Computed values

formula  symmetry  theory  result
C4H18Cl3GdN6O8  C2/c  r2SCAN + SOC  gadolinium orbital moment m_orb for the [1 0 0.24] spin direction 0.014 Bohr magnetons; m_orb(Gd) for M ∥ b 0.013 Bohr magnetons
C8H24MnN2Se10Sn4  I-4  r2SCAN + SOC  orbital moment of Mn for c-axis magnetisation 0.013 Bohr magnetons; manganese orbital moment m_orb for the [0.70 1 0] spin direction 0.012 Bohr magnetons
Fe2As  F-43m  r2SCAN + SOC  orbital magnetic moment of arsenic with spins along [1 −1 1] -0.002 Bohr magnetons; orbital magnetic moment of arsenic with spins along [110] 0.002 Bohr magnetons
CsYMnSe3  Cmcm  r2SCAN + SOC  manganese orbital moment m_orb for the [0.04 1 0] spin direction 0.020 Bohr magnetons; orbital magnetic moment of manganese with spins along [1 0 0] 0.018 Bohr magnetons
CaRh3Cu2  P6/mmm  r2SCAN + SOC  orbital moment of Rh for c-axis magnetisation 0.049 Bohr magnetons; orbital contribution to the Rh magnetic moment with spins oriented along the a axis 0.066 Bohr magnetons
MnTi3S6  R-3  r2SCAN + SOC  orbital moment of Mn for c-axis magnetisation 0.005 Bohr magnetons; orbital contribution to the Mn magnetic moment with spins oriented along the a axis 0.009 Bohr magnetons
Mn2GaB2  Cmmm  r2SCAN + SOC  m_orb(Mn) for M ∥ b 0.007 Bohr magnetons; orbital contribution to the Mn magnetic moment with spins oriented along the a axis 0.008 Bohr magnetons
VCoGa5  P4/mmm  r2SCAN + SOC  orbital moment of V for c-axis magnetisation -0.017 Bohr magnetons